Calculated properties

With B3PW91, we obtain for CsRbBrI in P4/mmm (-2% axial strain in the [100] direction) a computed smallest direct gap of 5.419 eV. Calculations on W4SeTe7 in Pm (+2.4% uniaxial strain along [100]) with GW (G0W0 from PBEsol) yield a computed smallest direct gap of 1.085 eV.